First-principles data

[r2SCAN+rVV10] Ru(0001)-(2×2)-O (0.25 ML, hcp sites), reaction Ru(tmm)(CO)3 → C7H5O3Ru* + H* (by C-H scission, on the surface's metal atoms; Ru(tmm)(CO)3 = tricarbonyl(trimethylenemethane)ruthenium), 1.01 nm² supercell (remark: this method missed its lab check on barriers): activation barrier relative to the adsorbed state = 1.26 eV, saddle-point energy relative to the isolated reactants = -2.12 eV
[r2SCAN with HSE06 band edges] beta-gallium sesquioxide (space group C2/m), substitutional titanium on the gallium site (Ti(Ga)), Wyckoff position 4i, 6-fold coordinated by O at 2.00 Å on average, chemical potentials chosen to minimize the formation energy, μ_Ti = -3.27 eV and μ_Ga = -0.17 eV referenced to the elements (remark: not checked against measurements): formation energy in the +1 charge state with the Fermi level at the valence band maximum = -3.13 eV, formation energy (EF = Eg/2) = -1.04 eV